InGaZnO4 quenched into the amorphous state at 3 K ps⁻¹, O atom (bonded to 2 In and 2 Ga; 3.41 Å from the defect) at an O vacancy (charge +2; the missing O was bonded to 1 In, 1 Ga and 2 Zn; nearest metals Ga at 1.9 Å, In at 2.1 Å, Zn at 2.5 Å, Zn at 2.5 Å and In at 3.7 Å) by DFT (r2SCAN) (remark: such values missed their lab check; a learned potential made the glass) => ¹⁷O C_Q -2.31 MHz, asymmetry parameter of the nuclear quadrupole interaction 0.27